Computed values

## CdPd₇ [Fm3̄m, #225]
MACE-MPA-0 (machine-learned potential) results
remark: without LO-TO splitting
highest phonon wavenumber at q = 0 (without LO–TO splitting): 202 cm-1

## TaPt3 [Pm-3m]
SevenNet-l3i5 (machine-learned potential) results
remark: without LO-TO splitting
highest phonon wavenumber at q = 0 (without LO–TO splitting): 158 cm-1

## Ga2AlP2As [Cm], +1.6% uniaxial strain along [100], other dimensions held
r²SCAN results
remark: without LO-TO splitting
highest phonon wavenumber at q = 0 (without LO–TO splitting): 427 cm-1

## Hg₂Mg₂Sr [I4/mmm, #139]
MACE-MPA-0 (machine-learned potential) results
remark: without LO-TO splitting
highest phonon wavenumber at q = 0 (without LO–TO splitting): 209 cm-1